Within r2SCAN, the metal atom (of those within 4 Å) whose 1s level changes most at interstitial H (charge +1) in amorphous gallium zinc oxide with an atomic Ga:Zn ratio of 2:1 (remark: such values missed their lab check; a learned potential made the glass; some sites include a lasting rearrangement of the glass) is found to have a size of the quadrupole coupling C_Q of ⁶⁷Zn (mean over 13 sites where that is Zn) of 26.1 MHz, a size of the quadrupole coupling C_Q of ⁶⁷Zn (lowest of 13 sites where that is Zn) of 10.8 MHz, a size of the quadrupole coupling C_Q of ⁶⁷Zn (highest of 13 sites where that is Zn) of 42.8 MHz, a scatter (1σ) of the size of the quadrupole coupling C_Q of ⁶⁷Zn (over 13 sites where that is Zn) of 8.8 MHz, a size of the quadrupole coupling C_Q of ⁷¹Ga (mean over 19 sites where that is Ga) of 18.8 MHz and a size of the quadrupole coupling C_Q of ⁷¹Ga (lowest of 19 sites where that is Ga) of 6.7 MHz.